According to DFT (PBEsol), Pt2ScZn (P4/mmm, tetragonal) has a density of states within about 0.2 eV of the Fermi level of 0.277 states/eV per atom, a shear modulus (Hill average) of 51.66 GPa, a Young's modulus (Hill average) of 140.9 GPa, an elastic constant C11 of 201.3 GPa, an elastic constant C12 of 178.9 GPa and an elastic constant C13 of 115.8 GPa.
According to HSE06 hybrid DFT, Ti2AlC (R3m) (on the lattice of Ti2GaC) has a density of states within about 0.2 eV of the Fermi level of 0.233 states/eV per atom and a mean Fermi velocity of 5.721 10⁵ m/s.
At the DFT (PBEsol) level, In2SnZr5 (I4/mmm, tetragonal) shows a density of states within about 0.2 eV of the Fermi level of 0.872 states/eV per atom.
According to DFT (PBEsol), AuGa3Sc2 (P3m1, trigonal) (+1.8% shear strain between [0001] and [11-20]) has a density of states within about 0.2 eV of the Fermi level of 0.287 states/eV per atom, an energy relative to the unstrained cell of 1.231 meV/atom and a shear stress of 1.216 GPa.
At the DFT (PBEsol) level, Sc2SiSe (R-3m) shows a density of states within about 0.2 eV of the Fermi level of 0.281 states/eV per atom and a mean Fermi velocity of 4.802 10⁵ m/s.
According to rVV10+SOC, AgAuNi6 (P4/mmm, tetragonal) (spins ferromagnetic) has a density of states within about 0.2 eV of the Fermi level of 1.445 states/eV per atom, a largest spin moment on one atom of 0.542 μB and a largest orbital moment on one atom, in size of 0.068 μB.
At the r2SCAN meta-GGA level, PdPt6 (C2/m, monoclinic) shows a density of states within about 0.2 eV of the Fermi level of 1.748 states/eV per atom.
According to r2SCAN meta-GGA, AuRuTi4 (P4/mmm, tetragonal) (+3.6% uniaxial strain along [001], other dimensions held) has a density of states within about 0.2 eV of the Fermi level of 0.544 states/eV per atom and a uniaxial stress, positive in tension of 6.738 GPa.
At the DFT (PBEsol) level, CoCu2Pt2 (P-3m1, trigonal) (+2.4% uniaxial strain along [0001]) shows a density of states within about 0.2 eV of the Fermi level of 0.801 states/eV per atom, a spin polarisation near the Fermi level of -54.72 %, a largest spin moment on one atom of 1.855 μB, an orbital moment of the most magnetic element of 0.102 μB, an energy relative to the unstrained cell of 6.136 meV/atom and a uniaxial stress, positive in tension of 6.373 GPa.
At the PBEsol+D4 level, Al3Se2Te2 (C2/m, monoclinic) shows a density of states within about 0.2 eV of the Fermi level of 0.212 states/eV per atom.
At the r2SCAN meta-GGA level, Ir2LaZn2 (I4/mmm, tetragonal) (+5.4% shear strain between [100] and [001]) shows a density of states within about 0.2 eV of the Fermi level of 0.422 states/eV per atom, an energy relative to the unstrained cell of 3.691 meV/atom and a shear stress of 1.172 GPa.
According to DFT-LDA, AuIr5 (Cmmm, orthorhombic) has a density of states within about 0.2 eV of the Fermi level of 1.305 states/eV per atom.
According to HSE06+D3(BJ), Hf3S4SeTe (P3m1) (+1.6% biaxial strain in the (0001) plane, other dimensions held) has a density of states within about 0.2 eV of the Fermi level of 0.127 states/eV per atom.
According to DFT (PBEsol), HfNi2Si2 (I4/mmm, tetragonal) (+0.75% uniaxial strain along [100]) has a density of states within about 0.2 eV of the Fermi level of 0.514 states/eV per atom, an energy relative to the unstrained cell of 0.369 meV/atom and a uniaxial stress, positive in tension of 1.318 GPa.
At the PBEsol+SOC level, hexagonal tantalum disilicide (+1.5% biaxial strain in the (0001) plane) shows a density of states within about 0.2 eV of the Fermi level of 0.344 states/eV per atom.
At the r2SCAN meta-GGA level, Cd6FNSi2 (Fm-3m, cubic) (on the lattice of Ca6Si2NF) shows a density of states within about 0.2 eV of the Fermi level of 0.391 states/eV per atom.